Calculated properties

Formula	Symmetry	Theory	Remark	Result
Ba2Zn2O2TeSe	P3m1	HSE06 + spin-orbit coupling	-	undoped conductivity over relaxation time (a, 900 K) 0.00024 ×10¹⁸ per Ω m s; undoped conductivity over relaxation time (c, 900 K) 1.2e-05 ×10¹⁸ per Ω m s
Sr2Bi2O7	Imma	r²SCAN + spin-orbit coupling	The undoped crystal's own electrons and holes change the coefficient by 10 μV/K or more up to 10¹⁸ per cm³ at 600 K and up to 10¹⁹ at 900 K, and the second set's often at heavier doping and lower temperature too. Those values, of which some even have their sign reversed, hang on the gap, and on giving electrons and holes the same relaxation time. r2SCAN usually makes a gap too narrow. HSE06 gives these bands a gap of 1.71 eV	undoped conductivity over relaxation time (a, 600 K) 0.0029 ×10¹⁸ per Ω m s; undoped conductivity over relaxation time (a, 900 K) 0.074 ×10¹⁸ per Ω m s; undoped conductivity over relaxation time (b, 600 K) 0.0036 ×10¹⁸ per Ω m s; undoped conductivity over relaxation time (b, 900 K) 0.091 ×10¹⁸ per Ω m s; undoped conductivity over relaxation time (c, 600 K) 0.0038 ×10¹⁸ per Ω m s; undoped conductivity over relaxation time (c, 900 K) 0.094 ×10¹⁸ per Ω m s